Calculated properties

| formula | system | method | remark | result |
|---|---|---|---|---|
| reaction Rh(C2H4)2(Cp)* + O* → Rh(cyclo[CCHCHCHCH])(C2H4)2* + OH* on Rh(100) | - | RPBE//rev-vdW-DF2 | this method puts whole depositions too far uphill; an adsorbate's ring lies on the surface, and has nearly left its metal | reaction energy for separately adsorbed reactants and products -0.81 eV |
| Al(CH₃)₃* → Al(CH₃)₂* + CH₃* on F-precovered, Al-terminated RuAl(100) (14.9 F/nm²) | 1.07 nm² surface supercell | optB88-vdW//rev-vdW-DF2 | this method puts whole depositions too far uphill; the surface itself rearranges | reaction energy for separately adsorbed reactants and products -0.70 eV |
| CH₃NH_ads → CH₂NH_ads + H_ads on aluminum-terminated NiAl(100) | - | r²SCAN+rVV10//rev-vdW-DF2 | not checked against measurements | reaction energy for separately adsorbed reactants and products -0.19 eV |
| amorphous phase of MgSiO₃ | reaction Mg-O + HCl → Mg-Cl + H-O of one molecule with one Mg-O bond, one representative site: d(Mg–O) = 2.1 Å, attacked Mg neighbors 5 O, leaving O neighbors 1 Si + 3 Mg, ∠Mg–O–X = 89°, 94°, 141° from this bond | rev-vdW-DF2 on r²SCAN+rVV10 geometries | the same calculation in r2SCAN+rVV10 missed its lab check on reaction energies; a learned potential made the glass; other bonds change too; the search is unsure in glasses with a metal; the molecule falls apart with no barrier; includes a settling of the glass itself | reaction energy relative to the gas-phase molecule and the pristine glass (negative = exothermic) 0.08 eV |
| reaction TiCpCl3* + SiI3* → TiCpCl2* + SiClI3* on Si-terminated C49-TiSi2(021) (axes a < c < b) | - | optB88-vdW//rev-vdW-DF2 | this method puts whole depositions too far uphill; an adsorbed state has a lower form, perhaps behind a barrier; the surface itself rearranges; an adsorbate has partly split | reaction energy for separately adsorbed reactants and products -0.41 eV |
| dissociation of Mo(HI)(NH)I* into Mo(NH)I* and HI* on Mo/N-terminated β-Mo₂N(001) | - | RPBE//rev-vdW-DF2 | this method puts whole depositions too far uphill; the program warned about an electronic state | reaction energy for separately adsorbed reactants and products -0.13 eV |
| reaction RhCl(CO)* → RhCl* + CO* on Si-terminated MnP-type RhSi(011) (axes b < a < c) precovered with 3.8 Cl per nm² | 1.58 nm² surface supercell | RPBE//rev-vdW-DF2 | this method puts whole depositions too far uphill | reaction energy for separately adsorbed reactants and products 0.38 eV |
| hydroxylated monoclinic HfO₂(1̄11) with 2.3×10¹⁴ cm⁻² terminal and 2.3×10¹⁴ cm⁻² bridging OH groups | reaction O-H* + WCl5 → O-WCl4* + HCl (first ligand exchange), surface cell area 1.31 nm² | HSE06-D3(BJ)//r²SCAN+rVV10 | not checked against measurements; a surface atom is also pulled from its site | ΔE_rxn from the separated reactants to the separated products, at the most favourable site found -2.78 eV |
| α-quartz SiO₂(0001) slab terminated with 9.7 fluorine atoms per nm² | etch step (*O)SiF3 + CHF3(g) → *OCHF2 + SiF4(g) (CHF3 breaking the last Si-O back bond; once the site has reacted with 1 HF), 1.44 nm² supercell | RPBE//r²SCAN+rVV10 | not checked against measurements | ΔE (separated reactants → separated products) -0.13 eV |
| F-terminated bixbyite In₂O₃(111) (3.4 F nm⁻²) | ligand transfer F* + Ga(NMe2)3 → NMe2* + GaF(NMe2)2, which hands NMe2 to a top In atom (originally bonded to 3 O and 3 F), surface unit cell of 1.78 nm² | HSE06-D3(BJ)//r²SCAN+rVV10 | not checked against measurements | reaction energy from the separated reactants to the separated products, in the surface's lowest form found -0.04 eV |
| reaction Ru(C6H6)(chd)* + O* → Ru(cyclo[CCHCHCHCHCH])(chd)* + OH* on Ru(10-11) | chd: 1,3-cyclohexadiene | rev-vdW-DF2 | this method puts whole depositions too far uphill; an adsorbate's ring lies on the surface, and has nearly left its metal | reaction energy for separately adsorbed reactants and products -2.57 eV |
| the reaction AlH(CH3)2* → AlH(CH3)* + CH3* on Al-terminated θ-CuAl2(001) precovered with 2.2 Me-amd per nm² | 1.83 nm² cell, Me-amd: N,N'-dimethylacetamidinate | RPBE//rev-vdW-DF2 | this method puts whole depositions too far uphill; the layer has a lower arrangement that the search missed | reaction energy for separately adsorbed reactants and products 0.06 eV |